We ran HISS on an As vacancy in the interfacial region between Al$_2$O$_3$ and the In-terminated InAs(001) substrate (2.0 Å into the InAs from interface 1, the upper cation-terminated (001) face of InAs against Al2O3, at a site bonded to 4 In) (remark: one site in one model; one charge is only metastable; a nearby site is lower; a lower state of another sort isn't counted; includes a wider rearrangement of the stack; the defect moves or rebonds away from this site; not converged with the cell's size; a charge may be bound only by the small cell; the same calculation in HSE06 missed its lab check) and found that its ε(+1/0) − E$_{VBM}$, InAs is 1.33 eV.
When In replacing As near the interface of HfO$_2$ on In-terminated InAs(001) (5.0 Å into the InAs from interface 2, the lower cation-terminated (001) face of InAs against HfO2, at a site bonded to 4 In) is calculated with HSE06 hybrid DFT (remark: one site in one model; one charge is only metastable; includes a wider rearrangement of the stack; this method missed its lab check), the ε(+3/+2) − E$_{VBM}$, InAs is -0.18 eV, the thermodynamic transition level (+3/+2), energy below the conduction band edge of InAs is 0.43 eV, the defect level (+3/+2) above E$_V$ of a-HfO$_2$ is 1.92 eV and the (+3/+2) charge transition level below the CBM of amorphous HfO$_2$ is 3.63 eV.